DFT results

At the r2SCAN+DMFT at 600 K level, rhombohedral Nb3N2 in #167 shows a proportion of states on the magnetic ions at the poorer edge of the DMFT band gap, defined as 0 if the gap is absent or set by a broad band of 0.00 %.